First-principles data

| Formula | Symmetry | Case | Method | Quadrupole coupling eQVzz/h of ⁶⁹Ga [MHz] | Net spin on the atom (in its Voronoi cell) [electrons] |
|---|---|---|---|---|---|
| wurtzite gallium nitride | P63mc, No. 186 | Mn-Cd pair (Mn_Ga–Cd_Ga), charge 0, spin 3/2, about Cs symmetry, nucleus: Ga with 4 N at 1.93 to 2.00 Å, 3.17 Å from the atom with the most spin | DD-PBE0 on HSE06 geometries | 17.0 | 0.005 |
| beta-Ga2O3 | C2/m | Ge on Ga's site next to N on O's site, charge +1, spin 1/2, on the Ga site with 4 O at a mean 1.84 Å and the O site with 3 Ga at a mean 1.87 Å, about C1 symmetry, nucleus: Ga with 3 O at 1.83 to 1.86 Å and 1 N at 1.91 Å, 1.91 Å from the atom with the most spin | DD-PBE0 on HSE06 geometries | 16.9 | -0.003 |